DFT results

Compound & Space group & Case & Theory & Theoretical largest spacing between adjacent energy levels near the Fermi level [eV] & Theoretical energy of the lowest unoccupied state relative to the highest occupied state [eV] \\
\hline
ScAl3C3 & P6_3/mmc & tin dopant on an aluminum site (4-fold site), site fraction 1/18 & r2SCAN & 0.391 & 0.000 \\